Computed values

rock-salt PbSe (Fm-3m), (001) surface, 18.3 Å film; PW91; electron affinity (EA): 3.73 eV; vs expt.: PbSe (Fm-3m): electron affinity = 4.2 eV
monoclinic YCN (C2/m), (010) surface, 9.3 Å slab; rev-vdW-DF2; electron affinity (EA): 2.76 eV
aluminum arsenide, (110) surface, 10.0 Å slab; DFT-PBEsol; electron affinity (EA): 4.66 eV; vs expt.: AlAs (F-43m): electron affinity = 3.5 eV (approximate value)
orthorhombic SnSi2Ge3 (Pmn21), (100) surface, 4.0 Å slab, dangling bonds saturated with H; DFT (r2SCAN); electron affinity (EA): 2.85 eV